* SrTiO3 (perovskite), (001) film at +0.5% biaxial strain, space group Ima2: r2SCAN+rVV10 (remark: not checked against measurements; its symmetry isn't settled) CN_eff(Ti) 5.9, maximum Ti displacement from the ideal position 0.09 Å, maximum O displacement from the ideal position 0.14 Å
* antipolar Pbca-ZrO2 with 6.25% of the host cations replaced by titanium, in-plane lattice fixed to the polar phase's (111) plane at +3% biaxial strain, most stable orientation of this phase, one Zr30Ti2O64 special quasirandom structure: r2SCAN+rVV10 CN_eff(Ti) 5.5, average first-shell bond length of Ti 2.028 Å, CN_eff(Zr) 6.7, average first-shell bond length of Zr 2.167 Å, CN_eff(O) 3.4, average first-shell bond length of O 2.155 Å